First-principles data

[rev-vdW-DF2] Zn substituting for one Si atom at a depth of 3.1 Å in Si-terminated C54 TiSi2(111), indices refer to a cell with a < b < c (remark: the clean surface is partly reconstructed): h_Zn above the clean-surface top atomic plane = -3.10 angstrom, Zn off-centering distance = 0.04 angstrom, Zn–Si NN distance = 2.56 angstrom, Zn–Ti NN distance = 2.64 angstrom, QTAIM charge of Zn = -0.20 e, largest shift in a host atom's position = 0.12 angstrom
[ωB97M-V/C-PCM//B3LYP-D4] acidic hydrolysis of SiH3-Cl with H3O⁺ in aqueous solution (Si–Cl bond scission), 3 extra explicit H2O, [etchant] = 1 M, associative pathway (remark: this method missed its lab check; probably too high, as the hydronium must stay beside the bond): Gibbs free energy of association of the separated reactants into the reactant complex at 25 °C = 35.7 kJ/mol, relative Gibbs energy of the intermediate adduct (25 °C, separated reactants taken as zero) = 60.5 kJ/mol, ΔG(TS2, Si–Cl cleavage + H transfer) vs. separated reactants at 25 °C = 74.3 kJ/mol, Gibbs free energy change from the separated reactants to the product complex at 25 °C = 59.5 kJ/mol
[r²SCAN] a-In–Ga–Zn–O with cation ratio In:Ga:Zn = 2:3:1, In atom (neighbours O at 2.08, 2.13, 2.14, 2.25, 2.27 and 2.33 Å; nearest metal Ga at 3.18 Å; 4.26 Å from the defect) at an O vacancy holding one H (charge 0; as H on metal; the missing O was bonded to 1 In and 2 Ga; nearest metals In at 1.8 Å, Ga at 1.9 Å, Ga at 2.4 Å, Zn at 2.8 Å and In at 3.0 Å) (remark: not checked against measurements; a learned potential made the glass; this method's Ga and In couplings were 30 to 70% too small in two measured radicals; the isotropic part lacks core polarization; this form is never the stable one in HSE06): a_iso(¹¹⁵In) = 69.3 MHz, smallest-magnitude eigenvalue of the In-115 hyperfine matrix = 67.1 MHz, intermediate-magnitude principal value of the ¹¹⁵In hyperfine tensor = 67.2 MHz, ¹¹⁵In HFCC (largest-magnitude principal component) = 73.5 MHz
[harmonic transition-state theory on r2SCAN+rVV10//rev-vdW-DF2] MoO2Br2* → MoO2Br* + Br* on Mo(110) precovered with 5.3 H/nm², 1.12 nm² surface supercell (remark: the same calculation in rev-vdW-DF2 missed its lab check on clean surfaces' barriers; it may split as it lands; may be too fast, as any rise to the separated fragments isn't counted): log10(kf/s⁻¹) at 200 °C = 7.5, log10(kf/s⁻¹) at 300 °C = 8.4, log10(kf/s⁻¹) at 400 °C = 9.0
[unimolecular rate theory on CCSD(T)//PBE0-D3(BJ)] gaseous MoOBr4, at 10 Pa with 100 Pa N2 as the bath gas (remark: the same calculation in ωB97M-V missed its lab check on main-group rates): upper bound on the total one-step unimolecular decomposition rate constant, as log10(k/s⁻¹), at 100 °C = -2.1, upper bound on the total one-step unimolecular decomposition rate constant, as log10(k/s⁻¹), at 200 °C = 0.9, upper bound on the total one-step unimolecular decomposition rate constant, as log10(k/s⁻¹), at 300 °C = 2.7, upper bound on the total one-step unimolecular decomposition rate constant, as log10(k/s⁻¹), at 400 °C = 3.8, conservative (lower-bound) decomposition temperature, total one-step unimolecular rate of 0.01 s⁻¹ = 105 °C
[HSE06 ΔSCF on r2SCAN geometries] a-In–Ga–Zn–O with cation ratio In:Ga:Zn = 3:1:1, random atom, defects: none (remark: not checked against measurements; a learned potential made the glass): Ga 2p core-level shift (CLS) averaged over 8 sites and referenced to the mean Ga binding energy in the defect-free film = -0.01 eV, lowest Ga 2p core-level shift among 8 sites, relative to the mean Ga 2p binding energy of the defect-free film = -0.26 eV, Ga 2p core-level binding energy shift relative to the Ga average in the defect-free film (maximum over 8 sites) = 0.51 eV, 1σ spread of the Ga 2p core-level binding-energy shift over 8 sites = 0.25 eV, average Ga 2p chemical shift for gallium bonded to 4 O (4 sites, relative to the mean gallium binding energy in the defect-free film) = 0.04 eV, average Ga 2p chemical shift for gallium bonded to 5 O (4 sites, relative to the mean gallium binding energy in the defect-free film) = -0.07 eV
[B2GP-PLYP-D3(BJ)//ωB97X-D3(BJ)] electron-attachment-induced fragmentation of vapor-phase GeH3F into GeH2F⁻ and neutral H (remark: not checked against measurements): minimum energy thermochemically required for the reaction at 0 K = 1.56 eV
[r2SCAN ΔSCF] sapphire (aluminum oxide), C on the O site neighboring Cl on the O site, charge +1, atom: C with 4 Al at 1.97 to 2.08 Å and 1 Cl at 1.99 Å, part of the defect (remark: such values missed their lab check; less sure, as charge may have moved towards the hole): C 1s core-level binding energy shift relative to substitutional C on the Al site in charge state +1 = -8.17 eV, core-hole screening contribution to the C 1s binding-energy shift with respect to substitutional C_Al with charge +1 = -0.54 eV
[PBE0-D3(BJ)] gaseous SiF3Cl: dipole moment of the molecule, μ = 0.66 D, HOMO level = -10.47 eV, theoretical E_LUMO − E_HOMO = 9.95 eV, ZPE correction to the electronic energy = 29.5 kJ/mol, standard entropy S° at 298 K = 308 J/(mol K), harmonic frequency of the mode with the highest IR intensity = 1005 cm^-1
[transition-state theory on rev-vdW-DF2//r2SCAN+rVV10] m-ZrO2(-111) hydroxylated with 4.5 bridging OH nm⁻², reaction [C4H10O3P]H* + Hf(NMe2)4 → [C4H10O3P]Hf(NMe2)3* + HNMe2 (Hf(NMe2)4 = tetrakis(dimethylamido)hafnium) at a full inhibitor layer of butylphosphonic acid (bound by BuPO3H2 + OH* → PC4H10O3* + H2O; 4.5 per nm²), 1.33 nm² slab cell, gas phase at 10 Pa (remark: not checked against measurements; a product has no bond to the surface, and might desorb; other bonds change too; the reference layer relaxed to a lower form; the separated products may be too high; with estimated vibrations): −kB d ln k_des/d(1/T) of the gaseous product at 250 °C = 0.56 eV, log10 k in s⁻¹ for the product desorption step at 250 °C = 11.5
[TASK] H_i near the a-SiO2/a-InGaZnO4 interface, z = 1.0 Å into a-InGaZnO4 (z = 0 at interface 1), nearest bonded atoms 1 O at q = +1 and 2 Ga at q = -1 (remark: one site in one model; the same calculation in HSE06 missed its lab check): U_eff = E(q+1) + E(q−1) − 2E(q) at q = 0 = -4.06 eV
[binary-encounter-Bethe (BEB) theory on Hartree-Fock orbitals with an ωB97M-V threshold] gaseous BeMe2, name: dimethylberyllium (remark: not checked against measurements): total ionization cross section at an incident electron energy of 100 eV = 7.73 Å², total ionization cross section at an incident electron energy of 200 eV = 5.98 Å², total ionization cross section at an incident electron energy of 500 eV = 3.43 Å², total ionization cross section at an incident electron energy of 1000 eV = 2.06 Å²
[ωB97M-V/SMD//B3LYP-D4] intermediate in the aqueous cleavage of the Si-C bond of Si(OH)3-CH(SiH3)2 (a cluster model of SiC or SiCO) by HF2⁻, 3 further explicit waters, etchant at 1 mol/L, associative path; at this point: adduct: Wiberg bond order between the central Si and the leaving C = 0.72, IAO net charge q(Si) of the central atom = 1.80 e, IAO charge on the leaving C = -1.28 e, Wiberg bond index of the newly formed Si–F bond = 0.44
[PBE0-D3(BJ)//ωB97X-D3(BJ)] the reactant complex of the gas-phase abstraction Ru(PhEt)(chd) + CH3 → Ru(cyclo[C(CHCH3)CHCHCHCHCH])(chd) + CH4, doublet; PhEt: ethylbenzene, chd: 1,3-cyclohexadiene (remark: not checked against measurements): H − H(separated reactants) at 298 K = -2.9 kJ/mol
[HSE06 on r2SCAN+rVV10 geometries] rock salt Al0.83Sc0.17N with La on 4.17% of the cation sites, stress-free, one quasi-random Al38Sc8La2N48 cell (remark: not checked against measurements): ΔEv relative to wurtzite (anion alignment) = 1.06 eV, ΔEc relative to wurtzite (anion-aligned) = -0.49 eV
[scalar-relativistic Hartree-Fock] an isolated pair of neutral Zn and Br atoms, lowest electronic state found, spin-unrestricted (remark: unlike r2SCAN's): 2M_S at R = 0.25 Å = 3
[r²SCAN] a-In-Ga-O (cation ratio In:Ga = 3:1), O atom (bonded to 2 In and 1 Ga; 3.27 Å from the defect) at interstitial H (charge -1; as a hydroxyl; nearest metals Ga at 2.5 Å, Ga at 2.5 Å, In at 2.5 Å, In at 2.6 Å and In at 2.7 Å) (remark: not checked against measurements; a learned potential made the glass; metals trap two of the electrons, and in HSE06 such forms are almost never as stable as charge +1; without the cell's charged background, about 0.2 eV higher per unit of positive charge; with the core hole its sign may differ): O 1s XPS binding energy shift (initial-state approximation) referenced to the mean of all O sites in the defect-free film = -0.04 eV, initial-state contribution to the O 1s binding energy shift, referenced to the same atom with no defect present = 0.00 eV
[optB88-vdW//rev-vdW-DF2] *COOH → *CO + *OH on the Al-terminated (110) facet of Al3Ti (remark: the same calculation in rev-vdW-DF2 missed its lab check): forward activation barrier from the adsorbed reactant = 0.32 eV
[r2SCAN-D4/SMD//B3LYP-D4] the aqueous cleavage of the Si-O bond of Si(OH)2-O in the ring Si(OH)2O(SiH2O)2 (a cluster model of strained SiO2) by OH⁻, 3 further explicit waters, etchant at 1 mol/L, an alternative to the lowest path found, associative path (remark: this method missed its lab check): Gibbs free energy barrier at 25 °C (largest rise from the reactants or any preceding minimum) = 65.3 kJ/mol
[LAK on r2SCAN geometries] a-In–Ga–Zn–O with cation ratio In:Ga:Zn = 10:1:1, O atom (bonded to 4 In; 3.75 Å from the defect) at an O vacancy (charge +2; the missing O was bonded to 4 In; nearest metals In at 2.2 Å, In at 2.5 Å, In at 2.6 Å, In at 2.6 Å and In at 3.7 Å) (remark: such values missed their lab check; a learned potential made the glass): oxygen-17 quadrupolar coupling C_Q = -1.47 MHz
[PBEsol] AlN with 33.3% cation-site In doping in the layered-hexagonal (h-BN-type) phase, layers held planar, on a wurtzite-phase (0001) template at +3% epitaxial strain, single quasirandom Al32In16N48 supercell (remark: not checked against measurements): energy above the wurtzite film = 308.7 meV per formula unit
[ωB97M-V//ωB97X-D3(BJ)] gas-phase dissociative ionization e⁻ + GeH2(NHMe2) → GeH2⁺ (as loosely held pieces) + HNMe2 + 2 e⁻ (remark: not checked against measurements): minimum energy thermochemically required for the reaction at 0 K = 9.90 eV
[CCSD(T)//ωB97X-D3(BJ)] splitting of a free HfCl2Br2 molecule into neutral HfClBr2 and Cl fragments (remark: not checked against measurements): energy required to break the bond at T = 0 K = 5.19 eV
[B2GP-PLYP-D3(BJ)//ωB97X-D3(BJ)] gas-phase dissociative ionization e⁻ + Mo(NtBu)2(OH) → Mo(NtBu)2 + OH⁺ + 2 e⁻ (remark: not checked against measurements; a ground state's spin is unsure): minimum energy thermochemically required for the reaction at 0 K = 17.80 eV